Computed values

Formula, Case, Method, Remark, Result
gas-phase ligand-exchange reaction HfF4 + SiH(CH3)3 → HfHF3 + SiF(CH3)3, -, ωB97M-V//ωB97X-D3(BJ), -, Eckart transmission coefficient for the highest-energy transition state at 100 °C 1; Eckart transmission coefficient for the highest-energy transition state at 200 °C 1; Eckart transmission coefficient for the highest-energy transition state at 300 °C 1; Eckart transmission coefficient for the highest-energy transition state at 400 °C 1
the gas-phase protolysis AlH(CH3)(NH2) + NH3 → AlH(NH2)2 + CH4, -, ωB97M-V//ωB97X-D3(BJ), -, Eckart transmission coefficient for the highest-energy transition state at 100 °C 5.2; Eckart transmission coefficient for the highest-energy transition state at 200 °C 2.6; Eckart transmission coefficient for the highest-energy transition state at 300 °C 1.9; Eckart transmission coefficient for the highest-energy transition state at 400 °C 1.6
formation of Ir(CO)4 and OH from IrH(CO)4 and a free O atom via gas-phase abstraction, -, ωB97M-V//ωB97X-D3(BJ), -, Eckart transmission coefficient for the highest-energy transition state at 100 °C 1; Eckart transmission coefficient for the highest-energy transition state at 200 °C 1; Eckart transmission coefficient for the highest-energy transition state at 300 °C 1; Eckart transmission coefficient for the highest-energy transition state at 400 °C 1
bimolecular gas-phase abstraction step CF3 + Al(CH3)3 → CHF3 + Al(CH2)(CH3)2, -, ωB97M-V//ωB97X-D3(BJ), -, Eckart transmission coefficient for the highest-energy transition state at 100 °C 4.9; Eckart transmission coefficient for the highest-energy transition state at 200 °C 2.7; Eckart transmission coefficient for the highest-energy transition state at 300 °C 2; Eckart transmission coefficient for the highest-energy transition state at 400 °C 1.6
gas-phase protolysis Pt(MeCp)(CH3)3 + (CH3)3CNH2 → Pt((CH3)3CNH)(MeCp)(CH3)2 + CH4, -, ωB97M-V//ωB97X-D3(BJ), -, Eckart transmission coefficient for the highest-energy transition state at 100 °C 6.4; Eckart transmission coefficient for the highest-energy transition state at 200 °C 2.7; Eckart transmission coefficient for the highest-energy transition state at 300 °C 1.9; Eckart transmission coefficient for the highest-energy transition state at 400 °C 1.6
the gas-phase oxidative addition RhCl3 + CH4 → RhH(CH3)Cl3, -, ωB97M-V//ωB97X-D3(BJ), -, Eckart tunnelling factor for the highest-energy transition state of the triplet pathway at 100 °C 1; Eckart tunnelling factor for the highest-energy transition state of the triplet pathway at 200 °C 1; Eckart tunnelling factor for the highest-energy transition state of the triplet pathway at 300 °C 1; Eckart tunnelling factor for the highest-energy transition state of the triplet pathway at 400 °C 1
the gas-phase protolysis Ga(CH3)3 + (CH3)3CNH2 → Ga((CH3)3CNH)(CH3)2 + CH4, -, ωB97M-V//ωB97X-D3(BJ), -, Eckart transmission coefficient for the highest-energy transition state at 100 °C 7.4; Eckart transmission coefficient for the highest-energy transition state at 200 °C 3.1; Eckart transmission coefficient for the highest-energy transition state at 300 °C 2.1; Eckart transmission coefficient for the highest-energy transition state at 400 °C 1.7
"oxidative addition of HCl to Rh(hfac)(CO) in the gas phase, giving RhH(hfac)Cl(CO)", hfac: hexafluoroacetylacetonate, ωB97M-V//ωB97X-D3(BJ), -, Eckart transmission coefficient for the highest-energy transition state at 100 °C 1; Eckart transmission coefficient for the highest-energy transition state at 200 °C 1; Eckart transmission coefficient for the highest-energy transition state at 300 °C 1; Eckart transmission coefficient for the highest-energy transition state at 400 °C 1
gas-phase formation of Ta(CH3O)2I3 and HI from Ta(CH3O)I4 and CH3OH by protonolysis, -, ωB97M-V//ωB97X-D3(BJ), -, Eckart transmission coefficient for the highest-energy transition state at 100 °C 1; Eckart transmission coefficient for the highest-energy transition state at 200 °C 1; Eckart transmission coefficient for the highest-energy transition state at 300 °C 1; Eckart transmission coefficient for the highest-energy transition state at 400 °C 1
reaction Pt(CH3)2(CO)2(g) + SiH3N(CH3)2(g) → Pt(N(CH3)2)(CH3)(CO)2(g) + SiH3CH3(g) (ligand exchange), -, ωB97M-V//ωB97X-D3(BJ), -, Eckart transmission coefficient for the highest-energy transition state at 100 °C 1.1; Eckart transmission coefficient for the highest-energy transition state at 200 °C 1; Eckart transmission coefficient for the highest-energy transition state at 300 °C 1; Eckart transmission coefficient for the highest-energy transition state at 400 °C 1
"VOCl3 + SiH2Cl2 → V(SiH2ClO)Cl4 (addition, gas phase)", -, ωB97M-V//ωB97X-D3(BJ), -, Eckart transmission coefficient for the highest-energy transition state at 100 °C 1; Eckart transmission coefficient for the highest-energy transition state at 200 °C 1; Eckart transmission coefficient for the highest-energy transition state at 300 °C 1; Eckart transmission coefficient for the highest-energy transition state at 400 °C 1
bimolecular gas-phase abstraction step CF3 + AlH(CH3)2 → CHF3 + Al(CH3)2, -, ωB97M-V//ωB97X-D3(BJ), -, Eckart transmission coefficient for the highest-energy transition state at 100 °C 1.2; Eckart transmission coefficient for the highest-energy transition state at 200 °C 1.1; Eckart transmission coefficient for the highest-energy transition state at 300 °C 1.1; Eckart transmission coefficient for the highest-energy transition state at 400 °C 1
bimolecular oxidative-addition reaction between RhCl3(g) and Cl2(g) producing RhCl5(g), -, ωB97M-V//ωB97X-D3(BJ), -, Eckart tunnelling factor for the highest-energy transition state of the triplet pathway at 100 °C 1.3; Eckart tunnelling factor for the highest-energy transition state of the triplet pathway at 200 °C 1.2; Eckart tunnelling factor for the highest-energy transition state of the triplet pathway at 300 °C 1.1; Eckart tunnelling factor for the highest-energy transition state of the triplet pathway at 400 °C 1.1
the gas-phase protolysis TiCl3F + HF → TiCl2F2 + HCl, -, ωB97M-V//ωB97X-D3(BJ), -, Eckart transmission coefficient for the highest-energy transition state at 100 °C 1.2; Eckart transmission coefficient for the highest-energy transition state at 200 °C 1.1; Eckart transmission coefficient for the highest-energy transition state at 300 °C 1.1; Eckart transmission coefficient for the highest-energy transition state at 400 °C 1.1
gas-phase ligand-exchange reaction WH3F3 + SiH4 → WH4F2 + SiH3F, -, ωB97M-V//ωB97X-D3(BJ), -, Eckart transmission coefficient for the highest-energy transition state at 100 °C 1.1; Eckart transmission coefficient for the highest-energy transition state at 200 °C 1; Eckart transmission coefficient for the highest-energy transition state at 300 °C 1; Eckart transmission coefficient for the highest-energy transition state at 400 °C 1
gas-phase ligand-exchange reaction NiCl2 + SiH2I2 → NiClI + SiH2ClI, -, ωB97M-V//ωB97X-D3(BJ), -, Eckart transmission coefficient for the highest-energy transition state at 100 °C 1; Eckart transmission coefficient for the highest-energy transition state at 200 °C 1; Eckart transmission coefficient for the highest-energy transition state at 300 °C 1; Eckart transmission coefficient for the highest-energy transition state at 400 °C 1
exchange of ligands between VOCl3(g) and SiH3N(CH3)2(g) producing VO(N(CH3)2)Cl2(g) and SiH3Cl(g), -, ωB97M-V//ωB97X-D3(BJ), -, Eckart transmission coefficient for the highest-energy transition state at 100 °C 1; Eckart transmission coefficient for the highest-energy transition state at 200 °C 1; Eckart transmission coefficient for the highest-energy transition state at 300 °C 1; Eckart transmission coefficient for the highest-energy transition state at 400 °C 1
the gas-phase ligand exchange MoI4 + Zn(C2H5)2 → Mo(C2H5)I3 + Zn(C2H5)I, -, ωB97M-V//ωB97X-D3(BJ), -, Eckart transmission coefficient for the highest-energy transition state at 100 °C 1; Eckart transmission coefficient for the highest-energy transition state at 200 °C 1; Eckart transmission coefficient for the highest-energy transition state at 300 °C 1; Eckart transmission coefficient for the highest-energy transition state at 400 °C 1
protolytic ligand exchange Ti(CH3CH(CH3)O)4 + HCl → Ti(CH3CH(CH3)O)3Cl + CH3CH(CH3)OH in the gas phase, -, ωB97M-V//ωB97X-D3(BJ), -, Eckart transmission coefficient for the highest-energy transition state at 100 °C 1; Eckart transmission coefficient for the highest-energy transition state at 200 °C 1; Eckart transmission coefficient for the highest-energy transition state at 300 °C 1; Eckart transmission coefficient for the highest-energy transition state at 400 °C 1
gas-phase abstraction Ni(Me-amd)2 + H → Ni(CH3NC(CH3)NCH2)(Me-amd) + H2, "Me-amd: N,N'-dimethylacetamidinate", ωB97M-V//ωB97X-D3(BJ), spin-contaminated, Eckart transmission coefficient for the highest-energy transition state at 100 °C 1.4; Eckart transmission coefficient for the highest-energy transition state at 200 °C 1.2; Eckart transmission coefficient for the highest-energy transition state at 300 °C 1.2; Eckart transmission coefficient for the highest-energy transition state at 400 °C 1.1
gas-phase formation of InCl3 and CH4 from In(CH3)Cl2 and HCl by protonolysis, -, ωB97M-V//ωB97X-D3(BJ), -, Eckart transmission coefficient for the highest-energy transition state at 100 °C 3; Eckart transmission coefficient for the highest-energy transition state at 200 °C 1.9; Eckart transmission coefficient for the highest-energy transition state at 300 °C 1.5; Eckart transmission coefficient for the highest-energy transition state at 400 °C 1.4
gas-phase formation of Al(CH3)(OH)2 and CH4 from Al(CH3)2(OH) and H2O by protonolysis, -, ωB97M-V//ωB97X-D3(BJ), -, Eckart transmission coefficient for the highest-energy transition state at 100 °C 1; Eckart transmission coefficient for the highest-energy transition state at 200 °C 1; Eckart transmission coefficient for the highest-energy transition state at 300 °C 1; Eckart transmission coefficient for the highest-energy transition state at 400 °C 1
gas-phase ligand exchange Ru(CH3)Cp(CO)2 + Al(CH3)3 → Ru(CH3)2(CO)2 + Al(CH3)2Cp, -, ωB97M-V//ωB97X-D3(BJ), -, Eckart transmission coefficient for the highest-energy transition state at 100 °C 1; Eckart transmission coefficient for the highest-energy transition state at 200 °C 1; Eckart transmission coefficient for the highest-energy transition state at 300 °C 1; Eckart transmission coefficient for the highest-energy transition state at 400 °C 1
gas-phase formation of WO(OH)4 and HF from WO(OH)3F and H2O by protonolysis, -, ωB97M-V//ωB97X-D3(BJ), -, Eckart transmission coefficient for the highest-energy transition state at 100 °C 1; Eckart transmission coefficient for the highest-energy transition state at 200 °C 1; Eckart transmission coefficient for the highest-energy transition state at 300 °C 1; Eckart transmission coefficient for the highest-energy transition state at 400 °C 1
gas-phase formation of WO(CH3O)2Cl2 and HCl from WO(CH3O)Cl3 and CH3OH by protonolysis, -, ωB97M-V//ωB97X-D3(BJ), -, Eckart transmission coefficient for the highest-energy transition state at 100 °C 1; Eckart transmission coefficient for the highest-energy transition state at 200 °C 1; Eckart transmission coefficient for the highest-energy transition state at 300 °C 1; Eckart transmission coefficient for the highest-energy transition state at 400 °C 1
gas-phase formation of Co(SiCl3)(CO)3 and CH3CHCH2 from Co(CH2CHCH2)(CO)3 and SiHCl3 by silylation, -, ωB97M-V//ωB97X-D3(BJ), -, Eckart transmission coefficient for the highest-energy transition state at 100 °C 1.4; Eckart transmission coefficient for the highest-energy transition state at 200 °C 1.2; Eckart transmission coefficient for the highest-energy transition state at 300 °C 1.2; Eckart transmission coefficient for the highest-energy transition state at 400 °C 1.1
gas-phase ligand exchange Hf(N(CH3)2)3Cp + AlCl3 → Hf(N(CH3)2)3Cl + AlCpCl2, -, ωB97M-V//ωB97X-D3(BJ), -, Eckart transmission coefficient for the highest-energy transition state at 100 °C 1; Eckart transmission coefficient for the highest-energy transition state at 200 °C 1; Eckart transmission coefficient for the highest-energy transition state at 300 °C 1; Eckart transmission coefficient for the highest-energy transition state at 400 °C 1
gas-phase formation of AlI3 and C2H6 from Al(C2H5)I2 and HI by protonolysis, -, ωB97M-V//ωB97X-D3(BJ), -, Eckart transmission coefficient for the highest-energy transition state at 100 °C 1.4; Eckart transmission coefficient for the highest-energy transition state at 200 °C 1.2; Eckart transmission coefficient for the highest-energy transition state at 300 °C 1.2; Eckart transmission coefficient for the highest-energy transition state at 400 °C 1.1
protolytic cleavage of a ligand from HfI4 by CH3C(O)OH yielding Hf(CH3C(O)O)I3 and HI in the gas phase, -, ωB97M-V//ωB97X-D3(BJ), -, Eckart transmission coefficient for the highest-energy transition state at 100 °C 1; Eckart transmission coefficient for the highest-energy transition state at 200 °C 1; Eckart transmission coefficient for the highest-energy transition state at 300 °C 1; Eckart transmission coefficient for the highest-energy transition state at 400 °C 1
the gas-phase abstraction Al(CH3)2Cl + CF3 → Al(CH2)(CH3)Cl + CHF3, -, ωB97M-V//ωB97X-D3(BJ), -, Eckart transmission coefficient for the highest-energy transition state at 100 °C 6.6; Eckart transmission coefficient for the highest-energy transition state at 200 °C 3.2; Eckart transmission coefficient for the highest-energy transition state at 300 °C 2.2; Eckart transmission coefficient for the highest-energy transition state at 400 °C 1.8
gas-phase silylation Ti(CH3)2Cp2 + SiH4 → Ti(SiH3)(CH3)2Cp + CpH, -, ωB97M-V//ωB97X-D3(BJ), -, Eckart transmission coefficient for the highest-energy transition state at 100 °C 1; Eckart transmission coefficient for the highest-energy transition state at 200 °C 1; Eckart transmission coefficient for the highest-energy transition state at 300 °C 1; Eckart transmission coefficient for the highest-energy transition state at 400 °C 1
the gas-phase protolysis TaH2Br3 + H2 → TaH3Br2 + HBr, -, ωB97M-V//ωB97X-D3(BJ), -, Eckart transmission coefficient for the highest-energy transition state at 100 °C 1; Eckart transmission coefficient for the highest-energy transition state at 200 °C 1; Eckart transmission coefficient for the highest-energy transition state at 300 °C 1; Eckart transmission coefficient for the highest-energy transition state at 400 °C 1